crystal & space group & method & calculated bandgap [eV] \\
\hline
KSr2Cd2Sb3 & Pnma & DFT-HSE06 & 0.66 \\